Calculated properties

crystal & theory & remark & formation energy E$_{f}$ [eV per atom] \\
\hline
a-(SiO$_{2}$)$_{0.857}$(La$_{2}$O$_{3}$)$_{0.143}$ & r2SCAN meta-GGA & a learned potential made the glass & -3.108 \\
a-Si$_{11}$As$_{27}$Sb$_{18}$Se$_{44}$ & r2SCAN+D3 & a learned potential made the glass & -0.134 \\
amorphous Si94La6 oxide & r2SCAN meta-GGA & a learned potential made the glass & -2.97 \\